Compound & System & Functional & Maximum restoring force on the Re atom [eV/Å] & Upward displacement of the Re atom at maximum force [angstrom] & Polar ejection angle θ as the Re clears the surface [deg] & Kinetic energy of Re parallel to the surface at the moment of escape [eV] & E_kin of the slab at the instant the ejected Re clears the surface [eV] & Largest displacement of any substrate atom when the rhenium atom breaks free of the surface [angstrom] \\
\hline
pristine Re(0001) & recoil ejection of Re from the surface, Re PKA (outermost, 9 Re–Re bonds to the surface), E_PKA = 11.34 eV at 0° to the outward normal, 0.79 nm² cell, 0 K, 1 trajectory & r2SCAN molecular dynamics & 3.94 & 0.62 & 1 & 0.00 & 0.24 & 0.13 \\